We ran r2SCAN on CaAu4Zn2 intermetallic (I4/mmm, No. 139) and found that its reflectivity (450 nm) is 67 %, its reflectivity (550 nm) is 70 %, its reflectivity (633 nm) is 72 % and its reflectivity (650 nm) is 71 %.

We ran r2SCAN+rVV10 on SnNbTe2 (P-6m2) and found that its reflectivity (450 nm) is 42 %, its reflectivity (550 nm) is 42 %, its reflectivity (633 nm) is 47 % and its reflectivity (650 nm) is 48 %.

We ran r2SCAN on SrMg11Rh intermetallic (C2/m, No. 12) and found that its reflectivity (450 nm) is 73 %, its reflectivity (550 nm) is 71 %, its reflectivity (633 nm) is 74 % and its reflectivity (650 nm) is 74 %.

We ran r2SCAN on LaPdGa2 intermetallic (R-3m, No. 166) and found that its reflectivity (450 nm) is 48 %, its reflectivity (550 nm) is 42 %, its reflectivity (633 nm) is 53 % and its reflectivity (650 nm) is 55 %.

When RaMgSi (radium magnesium silicide) (P4/nmm, No. 129) is calculated with r2SCAN, the reflectivity (450 nm) is 48 %, the reflectivity (550 nm) is 50 %, the reflectivity (633 nm) is 50 % and the reflectivity (650 nm) is 50 %.

We ran r2SCAN on SrCu2AlSi (strontium copper aluminum silicide) (Imm2, No. 44) and found that its reflectivity (450 nm) is 53 %, its reflectivity (550 nm) is 50 %, its reflectivity (633 nm) is 46 % and its reflectivity (650 nm) is 47 %.

When Hf4RhIn (P4/mmm) is calculated with r2SCAN, the reflectivity (450 nm) is 55 %, the reflectivity (550 nm) is 54 %, the reflectivity (633 nm) is 56 % and the reflectivity (650 nm) is 55 %.

We ran r2SCAN on La2Ir3AgSn4 intermetallic (P-4m2, No. 115) and found that its reflectivity (450 nm) is 41 %, its reflectivity (550 nm) is 44 %, its reflectivity (633 nm) is 48 % and its reflectivity (650 nm) is 49 %.